formula  space group  case  theory  remark  result
AlBrHgS  P3m1  -  rVV10  without LO-TO splitting  top zone-centre optical mode 485 cm^-1
SnZnSe2  P63mc  -  rVV10  without LO-TO splitting  top zone-centre optical mode 217 cm^-1
Ga₂LaSc  P4/mmm  +1% uniaxial strain along [001]  mBEEF  -  mean atomic volume 22 Å^3/atom
Co₃Fe₂Sn  P3̄m1  -  GGA-PBEsol  -  total magnetic moment per atom 1.7 μ_B/atom
Mg₄Se₂Te₃Zn  I4̄m2  -  GGA-PBEsol  -  computed electronic band gap 1.6 eV
BrCl  Cmcm  +1% biaxial strain in the (100) plane, other dimensions held  rVV10  doubtful: it relaxed to a cell whose proportions differ from the given one's by over 8%; without LO-TO splitting  top zone-centre optical mode 256 cm^-1
Cu₂MgTa  Pmmm  -  GGA-PBEsol  -  formation energy from the elements 0.0 eV per atom
AuBaNaSeTe  P2  -0.8% uniaxial strain along [010]  r²SCAN  -  lowest q = 0 optical phonon frequency ν_opt (minus sign if imaginary) 36.85 cm^-1; direction-averaged optical dielectric constant 5.383; isotropically averaged refractive index n(λ → ∞) 2.320
HgSe₂TeZn₂  Cm  -  SOGGA  -  bulk modulus B_0 54 GPa
AlC₂Nb₄Sn  P6̄m2  -  GGA-PBEsol  without LO-TO splitting  top zone-centre optical mode 648 cm^-1
HfNb₅  Cmmm  at 7.5 GPa  BEEF-vdW  -  computed electronic band gap 0.0 eV
B₂CaO₇Sc₂  R32  at 2 GPa  EV93  -  direction-averaged optical dielectric constant 2.764; isotropically averaged refractive index n(λ → ∞) 1.663; linear birefringence (e-ray index minus o-ray index) 0.014
ZnSbO2I  P21/m  -  mTASK  doubtful  m_h* (harmonic average over directions) 1.029 m0
Cs₄SeTe  P4/mmm  -  PET-OMAD-S (machine-learned potential)  -  bulk modulus B_0 12 GPa
Mo₄Ru₃W  P4/mmm  -  r2SCAN+rVV10  -  near-Fermi-level density of states (DOS, window half-width ≈ 0.2 eV) 1.161 states/eV per atom
HgS₃Se₃Zn₅  P3m1  -  GGA-PBEsol  -  elastic Debye temperature θ_D 267.0 K